Calculated properties

MACE-MPA-0 (machine-learned potential) run on TaNbS5 (P4/nmm) (remark: doubtful: it relaxed to a cell whose proportions differ from the given one's by over 8%) finished: G_Hill = 14.40 GPa, Young's modulus E in the Hill approximation = 38.10 GPa, elastic constant C11 = 65.39 GPa, elastic constant C12 = 32.48 GPa, elastic constant C13 = 22.69 GPa, elastic constant C33 = 45.00 GPa
DFT-PBEsol run on tetragonal Pt₁₀AlGaAs₂ (#139) finished: B0 = 226 GPa
optB88-vdW run on Ba3In2O6 (I4/mmm), +0.75% uniaxial strain along [100] finished: hole effective mass mh* harmonically averaged over directions = 1.013 m0
DFT-r2SCAN run on Cd3Hg2SeTe4 (R3m) finished: formation energy from the elements = -0.43 eV atom⁻¹
MS0 run on Sn4SSe3 (C2/m), -2.4% uniaxial strain along [001] finished: ΔE vs. the undeformed cell = 3.259 meV atom⁻¹, uniaxial stress (+ tensile, − compressive) = -1.644 GPa
DFT-r2SCAN run on trigonal Ba₂PbS₃ (#164), P3̄m1 ordering, 17% unlike pairs finished: volume per atom = 30.9 Å³ per atom
DFT-r2SCAN run on orthorhombic Zr₂CoPd₃Ge₃ (#38) finished: near-Fermi-level density of states (DOS, window half-width ≈ 0.2 eV) = 0.606 states/eV per atom
DFT-PBEsol run on wurtzite zinc telluride finished: theoretical density = 5.731 g cm⁻³, mean NN distance = 2.627 Å, a = 4.281 Å, lattice constant c = 7.045 Å, average distance from the Zn site to its 4 nearest neighbors = 2.628 Å [observed: a = 4.31, c = 7.09 Å (hexagonal high-temperature form, high-temperature form, above 430 C); ZnTe (F-43m): density 5.636 g/cm³ (300 K)]